Within r2SCANh, a Bi substitutional on Ge (BiGe) in ZnAl$_2$GeN$_4$ [#121] (1 in 5) is found to have a calculated widest band gap in the vicinity of the Fermi level of 1.623 eV, a calculated E$_{LUMO}$ − E$_{HOMO}$ of 0.915 eV, a total magnetic moment per cell of 1 Bohr magnetons and a highest spin magnetic moment among all atomic sites of 0.190 Bohr magnetons.